- orthorhombic MgYAu₂ [#38]: OFR2 DOS within ~0.2 eV of EF 0.532 states/eV per atom, average Fermi velocity 4.756 10⁵ m/s, ΔE (vs. P63/mmc phase) 93.94 meV atom⁻¹